Q: What does DFT-PBEsol give for monoclinic iron molybdenum silicide (FeMoSi2) (space group P2_1)?
A: The density of states within about 0.2 eV of the Fermi level is 0.780 states/eV per atom, the spin polarisation near the Fermi level is 3.54 % and the largest spin moment on one atom is 0.268 μB.